Crystal, Space group, Method, Formation energy from the elements [eV per atom]
Pb3Zr4C2, No. 187, DFT-r2SCAN, -0.66
Sr3LiNH4, No. 140, DFT-r2SCAN, -0.58
CoCaSi, No. 129, DFT-r2SCAN, -0.48
NbHf2O2N3, No. 63, DFT-HSE06, -2.20
Re2MgN4, No. 58, DFT-r2SCAN, -0.54
K6LiAl3Ge2O12, P1, DFT-r2SCAN, -2.37
Mg8Cd3InTe12, P1, HSEsol, -0.80
IrGaBa2O2, No. 129, DFT-r2SCAN, -1.94
ReMo7W, No. 12, DFT-r2SCAN, 0.02
GaTaHf3C3, No. 160, DFT-r2SCAN, -0.88
BeMg11Si12SbAs23, No. 1, r²SCANh, -0.40
GaInZn5O8, No. 11, DFT-r2SCAN, -1.75